## Si5CGe4 (space group Cm)
PET-MAD-S 1.6 (machine-learned potential) results
lowest optical phonon at the zone centre (negative if imaginary): 91.32 cm⁻¹

## CoPTe (space group P2_1/c, monoclinic)
PET-OMat-S (machine-learned potential) results
lowest optical phonon at the zone centre (negative if imaginary): 94.13 cm⁻¹

## Zr3Mn3Ge2Si (space group P-62m)
DFT (PBEsol) results
lowest optical phonon at the zone centre (negative if imaginary): 98.88 cm⁻¹

## GaInSTe (space group R3m, rhombohedral)
rVV10 results
lowest optical phonon at the zone centre (negative if imaginary): 43.53 cm⁻¹

## BaCuGe3 (space group I4mm, tetragonal)
PET-OMat-S (machine-learned potential) results
lowest optical phonon at the zone centre (negative if imaginary): 90.44 cm⁻¹

## AsSc5Te5 (space group C2/m, monoclinic)
DFT (PBEsol) results
lowest optical phonon at the zone centre (negative if imaginary): 57.39 cm⁻¹

## Co4NiRu (space group Amm2, orthorhombic)
MACE-MPA-0 (machine-learned potential) results
lowest optical phonon at the zone centre (negative if imaginary): 112.7 cm⁻¹

## GaInNa2Se4 (space group I-4, tetragonal)
PET-OMat-S (machine-learned potential) results
lowest optical phonon at the zone centre (negative if imaginary): 49.57 cm⁻¹